Simulation summary

## rhombohedral AlGa₂ScO₆ (R3, No. 146)
LDA results
hole effective mass mh* harmonically averaged over directions: 2.159 mₑ

## rhombohedral ScCsCl₄ (R3̄m, No. 166)
PBEsol results
hole effective mass mh* harmonically averaged over directions: 1.028 mₑ

## triclinic vanadyl arsenate (P1̄, No. 2), biaxially strained by +1% in the (001) plane
PBE+D3(BJ) results
remark: doubtful
hole effective mass mh* harmonically averaged over directions: 7.212 mₑ

## orthorhombic Al₄GeSiS₁₀ (Pmn2₁, No. 31), biaxially strained by +1.6% in the (001) plane
PBE results
hole effective mass mh* harmonically averaged over directions: 2.111 mₑ
elastic strain energy: 3.152 meV atom⁻¹
direction-averaged in-plane stress σip (positive for tension): 1.619 GPa